DFT results

Q: What does hybrid DFT (HSE06) give for H interstitial near the amorphous HfO2/amorphous In2O3 interface (depth of 5.4 Å in amorphous HfO2 from interface 2, 1 O neighbor(s) in charge state +1, 2 Hf neighbor(s) in charge state -1) (remark: one site in one model; a metastable level; this method missed its lab check)?
A: The 0/-1 CTL referenced to the VBM of amorphous In2O3 is 1.31 eV, the trap depth below the conduction band of amorphous In2O3, 0/-1 transition is 0.73 eV, the 0/-1 CTL referenced to the VBM of amorphous HfO2 is 1.34 eV and the trap depth below the conduction band of amorphous HfO2, 0/-1 transition is 4.21 eV.